First-principles data

| Formula | System | Functional | Remark | Segregation energy from a substitutional site in bulk Mo (negative if bound) (most stable site) [eV] |
|---|---|---|---|---|
| Ar segregated at the Σ5 (310)[001] symmetric tilt grain boundary in bcc Mo | area per solute atom of 0.78 nm² | RPBE | the same calculation in r2SCAN missed its lab check | -1.60 |